Within r2SCAN+rVV10, Li3YBr4Cl2 in C2 is found to have a density of 3.44 g/cm³, an energy above competing phases of 10 meV/atom and a cohesive energy of 3.82 eV/atom.
KScS2 in R-3m was studied in r2SCAN, of the electrons alone, at long wavelengths, where its birefringence equals 0.365 and its refractive index equals 2.268.
Within DFT-PBEsol, Zr2CSe MAX phase is found to have a logarithmic mean energy of the phonons that couple of 29.0 meV and a product of λ and the phonons' mean square energy of 183 meV².
Within r2SCAN, from the optical spectrum, NaPt4In4 in No. 166 is found to have a plasma energy of the free electrons of 5.56 eV.
Within HSE06+D3, lutetium oxysulphide in No. 164 is found to have a net magnetic moment of 0.00 μB per atom.
Pt5AlP in P4/mmm was studied in DFT-r2SCAN, where its computed band gap equals 0.00 eV.
Cs4Ag3AuI8 in No. 6 was studied in r2SCAN+rVV10, where its computed band gap equals 2.40 eV.
ordered TlBr0.5Cl0.5 in No. 225 was studied in DFT-HSE06, where its computed least direct gap equals 2.52 eV and its computed band gap with spin-orbit coupling equals 1.93 eV.
Within r2SCAN+rVV10, Nb2PTe2 in No. 166 is found to have a density of 6.85 g/cm³, an energy above competing phases of 37 meV/atom, a cohesive energy of 5.16 eV/atom and a states at Fermi level of 0.40 per eV per atom.
Within DFT-r2SCAN, CsZnGa6 in No. 166 is found to have a density of 5.52 g/cm³, an energy above competing phases of 67 meV/atom, a cohesive energy of 2.48 eV/atom and a states at Fermi level of 0.35 per eV per atom.
Swarts reagent in No. 40 was studied in r2SCAN+D4, where its density equals 4.66 g/cm³ and its energy above competing phases equals -80 meV/atom. Experiment gives SbF3 (Ama2) a density of 4.38 g/cm³ (288 to 298 K).
Li2CaSiS4 in No. 121 (temperature: 300) was studied in Boltzmann equation in PET-MAD, on a structure that the potential relaxed and DFT didn't, where its mean lattice thermal conductivity at 300 K by the Boltzmann equation in a learned potential equals 2.55 W/(m K), its lattice thermal conductivity in its best direction at 300 K by the Boltzmann equation in a learned potential equals 2.80 W/(m K), its lattice thermal conductivity in its worst direction at 300 K by the Boltzmann equation in a learned potential equals 2.05 W/(m K), its ratio of the best direction's lattice thermal conductivity to the worst's at 300 K by the Boltzmann equation in a learned potential equals 1.36, its mean lattice thermal conductivity with one isotope of each element at 300 K by the Boltzmann equation in a learned potential equals 2.59 W/(m K) and its mean width of the phonons, as a share of their frequency, at 300 K by the Boltzmann equation in a learned potential equals 3.1 %.
Ca2CdIn in No. 225 was studied in DFT-r2SCAN, where its volume equals 28.0 Å³ per atom.
LaTmO3 in Pnma was studied in DFT-HSE06 (remark: 4f levels left out), where its computed band gap equals 6.45 eV.
Within DFT-r2SCAN, FeNiSi4 in No. 123 is found to have a formation energy of -0.29 eV per atom.
Within DFT-r2SCAN, Na4Zn3Ni9O16 in P-1 (remark: the magnetic order is undecided) is found to have a net magnetic moment of 0.19 μB per atom.